Simulation summary

Compound  Space group  Case  Theory  Remark  Activation energy for Si-vacancy-mediated diffusion at equilibrium under Ti-rich conditions, referenced to the most stable site [eV]  Si-rich equilibrium activation enthalpy of diffusion via V_Si, with its most stable site as the zero of energy [eV]
TiSi2  Fddd  dissolved In, rich limits set by the pure elements or spontaneous vacancies, ignoring other compounds  RPBE on r2SCAN geometries  the same calculation in r2SCAN missed its lab check  2.03  2.81